First-principles data

Compound  Symmetry  Functional  Incompressibility [GPa]
Zr<sub>3</sub>Ni<sub>3</sub>PdAs<sub>4</sub>  No. 6  DFT (r2SCAN)  140